Relaxed structures from a DFT study of the reaction O-Ga(NMe2)2* + H → O-Ga(NMe2)(NMeCH2)* + H2 (hydrogen abstraction by a radical; following O-H* + Ga(NMe2)3 → O-Ga(NMe2)2* + HNMe2; the grafted Ga is bonded to one O and one OH of the surface) on α-cristobalite SiO2(101) with 4.9 single silanols per nm²

They can include metastable forms and reference structures, such as a clean host or a free molecule. Learned potentials proposed many of the starting structures, and made any amorphous part.

A slab (C4GaH26N2O64Si32, net moment 1 μB), relaxed in r2SCAN+rVV10 with the first 40 atoms held:
129
Lattice="12.8567 0 0 -2.0524 12.6918 0 0 0 25" pbc="T T F"
H 7.08 2.814 6
H 3.353 5.987 6
H -0.375 9.16 6
H 8.755 12.333 6
H 1.73 0.184 6.474
H 10.859 3.357 6.474
H 7.132 6.53 6.474
H 3.405 9.703 6.474
O 5.86 1.102 7.332
O 2.133 4.275 7.332
O 11.262 7.448 7.332
O 7.535 10.621 7.332
Si 6.589 2.542 7.355
Si 2.862 5.715 7.355
Si -0.866 8.888 7.355
Si 8.264 12.061 7.355
Si 2.254 0.294 7.843
O 9.266 0.518 7.774
Si 11.383 3.467 7.843
O 5.539 3.691 7.774
Si 7.656 6.64 7.843
O 1.812 6.864 7.774
Si 3.929 9.813 7.843
O 10.942 10.037 7.774
O 0 2.816 7.898
O 9.129 5.989 7.898
O 5.402 9.162 7.898
O 1.675 12.335 7.898
Si 5.232 0.017 8.345
O 2.383 1.84 8.29
Si 1.505 3.19 8.345
O 11.512 5.013 8.29
Si 10.634 6.363 8.345
O 7.785 8.186 8.29
Si 6.907 9.536 8.345
O 4.058 11.358 8.29
O 7.806 2.577 8.414
O 4.078 5.75 8.414
O 0.351 8.923 8.414
O 9.48 12.096 8.414
Si 1.646 8.064 8.848
Si 10.778 11.237 8.848
Si 9.106 1.719 8.856
O 10.407 2.674 8.866
Si 5.377 4.897 8.862
O 6.684 5.845 8.862
O 2.954 9.015 8.865
O -0.776 12.193 8.863
O 5.249 0.663 9.825
O 1.537 3.816 9.83
O 10.645 6.995 9.829
O 6.973 10.158 9.828
O 1.41 7.475 10.331
O 10.56 10.652 10.333
O 8.926 1.148 10.364
O 5.182 4.395 10.388
O 0.063 2.155 11.235
O 5.523 8.446 11.204
O 1.736 11.662 11.182
Si 4.553 0.392 11.255
Si 0.871 3.56 11.273
O 9.232 5.303 11.257
Si 9.994 6.736 11.278
Si 6.315 9.856 11.26
O 3.577 1.606 11.642
O -0.142 4.774 11.605
O 8.964 7.926 11.635
O 5.265 11.059 11.558
Si 9.397 1.337 11.905
Si 5.631 4.568 11.939
Si 1.91 7.684 11.853
Si 11.071 10.852 11.856
O 3.381 7.046 12.036
O -0.322 10.21 12.041
O 10.871 0.752 12.174
O 7.112 3.964 12.154
O 2.056 9.245 12.227
O -1.656 12.418 12.226
O 9.448 2.89 12.328
Si 1.211 10.628 12.337
O 5.746 0.363 12.372
Si 12.434 1.106 12.379
O 2.011 3.556 12.416
Si 8.663 4.301 12.403
O 5.72 6.114 12.43
O 11.164 6.756 12.393
Si 4.891 7.502 12.368
O 7.439 9.89 12.415
Si 5.027 12.206 12.649
O 8.342 0.492 12.826
Si 3.34 2.713 12.818
Si -0.375 5.894 12.751
O 0.889 6.902 12.838
Si 8.789 9.059 12.79
O 10.024 10.098 12.822
O 4.605 3.73 12.858
O 5.028 8.444 13.689
O -0.158 1.768 13.844
O 1.431 11.314 13.756
O 8.864 4.999 13.862
H 4.921 10.434 14.044
O 4.649 11.378 14.067
H 0.757 1.72 14.161
O 3.037 2.034 14.239
H 9.773 5.056 14.185
O -0.707 5.175 14.174
H -0.347 4.293 14.317
H 8.409 7.458 14.293
O 8.67 8.383 14.252
H 4.673 8.292 14.596
H 3.702 1.399 14.693
H 6.438 1.392 14.765
Ga 2.783 11.46 14.946
H 1.889 8.086 15.181
H 0.841 9.474 15.488
N 4.731 0.51 15.641
C 5.946 1.318 15.736
C 1.724 8.945 15.843
N 2.879 9.831 15.863
H 5.678 2.337 16.037
C 4.043 9.276 16.334
H 6.669 0.931 16.466
H 4.899 9.93 16.461
H 1.522 8.562 16.849
H 1.033 12.627 16.831
C 4.001 0.526 16.915
H 3.958 8.43 17.01
H 3.711 1.554 17.158
H 4.592 0.131 17.752
